formula	symmetry	system	method	remark	result
NbCo₂Cu	Fm3̄m	gold incorporated on the copper sublattice, sublattice concentration 1/8	WC	-	density of states within about 0.4 eV of the Fermi energy 0.641 states/eV per atom
Ti₅WRu₄	P4/mmm	neutral titanium-site vacancy (site 1 of 3), simulation box of 40 atoms	DFT (PBEsol)	-	density of states within about 0.4 eV of the Fermi energy 0.596 states/eV per atom
Na₄H₈InBO₈Cl₂	P4̄m2	-	DFT (PBEsol)	-	formation energy from the elements -1.53 eV/atom
Sc₂Pb₃Ge	Pm	-	r2SCAN meta-GGA	-	density of states within about 0.4 eV of the Fermi energy 0.537 states/eV per atom; G_VRH 27.14 GPa; VRH-averaged elastic modulus E 71.06 GPa; energy relative to the composition-weighted average of ScGe₂ and ScPb₂ in their Cmcm forms 67.40 meV per atom; Poisson's ratio from the Hill-averaged bulk and shear moduli 0.309; longitudinal sound speed in the polycrystalline material 3.304 km/s
CrRu₅	Cm	neutral ruthenium-site vacancy (site 2 of 5), simulation box of 36 atoms	r2SCAN meta-GGA	-	mean outward displacement of first-shell atoms from the defect site 0.011 Å; maximum change in position of a host atom 0.121 Å
CrZrTaC₃	Imm2	(010) slab, thickness t = 8.9 Å	HSE06 hybrid DFT	doubtful: it includes the strain energy of another functional's geometry	E_surf 1.66 J/m2
Sb₂STe₂	P2/m	two-dimensional (2D) nanosheet, 1 layer thick	HSE06+D3	-	E_vac − E_VBM 5.37 eV
Au₂Sn₃	P6₃/mmc	-	SG4	-	calculated E_g 0.00 eV
Sc2Y2As2BiSb	Pm	-	SCAN+rVV10	doubtful: it includes the strain energy of another functional's geometry	energy relative to the composition-weighted average of ScYAsSb and ScYAsBi in their R3m forms 1.042 meV per atom
AgCdAlTe₃	Cm	(010) slab, thickness t = 11.1 Å	HISS+SOC	-	conduction band minimum below the vacuum level 3.45 eV
PbRuO₃	P2₁/m	-	rVV10	-	V/N 13.6 Å³ per atom
Rh₂ZnGe	Fm3̄m	(110) slab, thickness t = 4.2 Å	r2SCAN meta-GGA	-	work function 4.78 eV